DFT results

At the r2SCAN ΔSCF level, a zinc dopant on a zirconium site in m-zirconium oxide (charge -2, atom: Zr with 7 O at 1.98 to 2.31 Å, 3.8 Å from the defect) (remark: such values missed their lab check, which had only other elements) shows a Zr 3d BE shift vs. pristine crystal of -0.51 eV, an initial-state contribution to the Zr 3d core-level shift relative to the perfect crystal of -0.51 eV and a final-state relaxation contribution to the Zr 3d BE shift from the perfect-lattice value of 0.00 eV.